Hf4P2Se3SCl2, two-dimensional crystal
functional: PET-OMAD-S (machine-learned potential)
energy of mixing from Hf2PS2Cl and Hf2PSe2Cl as such sheets: 3.973 meV/atom

Hf4P2SeS3Cl2, two-dimensional crystal
functional: r2SCAN+rVV10
remark: doubtful: it includes the strain energy of another functional's geometry
energy of mixing from Hf2PS2Cl and Hf2PSe2Cl as such sheets: 3.105 meV/atom